{"compound": "Al2InGa9N12", "space_group": "Cm, No. 8", "method": "GGA-PBEsol", "m_e* [m₀]": 0.18}
{"compound": "Al2InGa9Se3S9", "space_group": "P31m", "method": "LDA", "m_e* [m₀]": 0.17}
{"compound": "Hf2SiGeO8", "space_group": "Immm, No. 71", "method": "GGA-PBEsol", "m_e* [m₀]": 0.41}
{"compound": "Sc2YAlSi4O14", "space_group": "C2", "method": "GGA-PBE", "remark": "doubtful", "m_e* [m₀]": 6.34}
{"compound": "Na2K2HCl3", "space_group": "I4/mmm, No. 139", "method": "GGA-PBE", "m_e* [m₀]": 1.34}
{"compound": "Sb2SSeTe", "space_group": "P21/m", "system": "sheet, 1 layer", "method": "r2SCAN+rVV10", "m_e* [m₀]": 0.15}
{"compound": "δ-GaSe", "space_group": "P63mc, No. 186", "system": "2D sheet, 1 layer", "method": "PBE+D3(BJ)", "m_e* [m₀]": 0.16}
{"compound": "CrGaS2Br2", "space_group": "Pmm2, No. 25", "method": "GGA-PBE", "remark": "doubtful", "m_e* [m₀]": 0.31}